Calculations on Co2NiAs3 (P63/mcm) with PBE yield a ΔEf of -0.27 eV per atom. Calculations on Al3PAs2 (P3m1) with r2SCAN+rVV10 yield a ΔEf of -0.64 eV per atom. Calculations on NiNaTlF4 (I4mm) with PBE (remark: doubtful: it includes the strain energy of another functional's geometry) yield a ΔEf of -1.93 eV per atom. Calculations on AlMn3Mg2Se8 (R-3m) with revPBE (remark: doubtful: it includes the strain energy of another functional's geometry) yield a ΔEf of -0.66 eV per atom. With PBE, we obtain for CuAg2Co5 (P3m1) (remark: doubtful: it includes the strain energy of another functional's geometry) a ΔEf of 0.26 eV per atom. Calculations on IrNiSi2 (Pmn21) with PBEsol yield a ΔEf of -0.69 eV per atom. With SevenNet-l3i5 (machine-learned potential), we obtain for MgYLuGe2 (Cmmm) a ΔEf of -0.76 eV per atom. Calculations on ScI3 (P-31m) with rev-vdW-DF2 yield a ΔEf of -1.62 eV per atom. When ScI3 (FeCl3 type, R-3) is measured, the formation enthalpy is -552 kJ/mol (298 K). With WC, we obtain for Al5Nb (P6322) a ΔEf of -0.21 eV per atom. With PBEsol, we obtain for Bi2CuMgSr (P3m1) a ΔEf of -0.31 eV per atom. Calculations on Zr3HfS8 (P-4m2) with PBEsol (remark: doubtful: it includes the strain energy of another functional's geometry) yield a ΔEf of -1.38 eV per atom. With PBE, we obtain for ZnPb2S3 (I4/mmm) a ΔEf of -0.47 eV per atom.